Within r2SCAN, rhombohedral Ir4Si3 (space group R-3m) is found to have a density of 14.56 g/cm³, a cohesive energy of 6.66 eV/atom and a states at Fermi level of 0.205 per eV per atom.
orthorhombic AcGe (space group Cmcm) was studied in r2SCAN, where its density equals 8.22 g/cm³, its cohesive energy equals 4.50 eV/atom and its states at Fermi level equals 0.544 per eV per atom.
rhombohedral PbZrMoO6 (space group R3m) was studied in r2SCAN, where its density equals 6.23 g/cm³, its energy above competing phases equals 164 meV/atom and its cohesive energy equals 5.86 eV/atom.
Within r2SCAN, hexagonal Mg2Mo3O8 (space group P63mc) is found to have a density of 5.42 g/cm³, an energy above competing phases of -57 meV/atom and a cohesive energy of 5.74 eV/atom.
Within r2SCAN+rVV10, orthorhombic K2SnCl2F2 (space group Pnma) is found to have a density of 3.03 g/cm³, an energy above competing phases of 23 meV/atom and a cohesive energy of 3.73 eV/atom.
Within HSE06, hexagonal LiSm3SiSe3S4 (space group P63) is found to have a density of 5.36 g/cm³ and an energy above competing phases of -25 meV/atom.
tetragonal Ta4N5 (space group I4/m) was studied in r2SCAN+rVV10, where its density equals 13.20 g/cm³, its energy above competing phases equals 41 meV/atom, its cohesive energy equals 7.71 eV/atom and its states at Fermi level equals 0.16 per eV per atom.
Within r2SCAN, monoclinic Ag3Ge15O26 (space group Pm) is found to have a density of 6.41 g/cm³, an energy above competing phases of 51 meV/atom, a cohesive energy of 4.76 eV/atom and a states at Fermi level of 0.07 per eV per atom.
LiAgIn2Te4 (space group I-4) was studied in r2SCAN, where its density equals 5.26 g/cm³, its energy above competing phases equals 0 meV/atom and its cohesive energy equals 2.87 eV/atom.
Within r2SCAN+rVV10, triclinic Na10CaPdSc4In2O16 (space group P-1) is found to have a density of 4.11 g/cm³, an energy above competing phases of 27 meV/atom and a cohesive energy of 4.94 eV/atom.
Within r2SCAN, trigonal V2Mo (space group P-3m1) (spin polarisation off) is found to have a density of 7.82 g/cm³, a cohesive energy of 5.09 eV/atom and a states at Fermi level of 1.061 per eV per atom.
Within r2SCAN, tetragonal V2Co3Sn2 (space group P-4m2) is found to have a density of 8.43 g/cm³, an energy above competing phases of 60 meV/atom, a cohesive energy of 4.32 eV/atom and a states at Fermi level of 0.60 per eV per atom.